{"compound": "rocksalt AlAs(001) slab", "space_group": "Fm-3m", "system": "slab thickness = 13.1 Å", "method": "GGA-PBEsol", "N(E) within ~0.2 eV of EF [states/eV per atom]": 0.406}
{"compound": "rhombohedral Mo2N(10-11) slab", "space_group": "R-3m", "system": "slab thickness = 12.2 Å", "method": "GGA-PBEsol", "N(E) within ~0.2 eV of EF [states/eV per atom]": 0.612}